Computed values

crystal  symmetry  functional  energy of formation [eV/atom]
Zr3Si5  P-62m  LAK  -0.49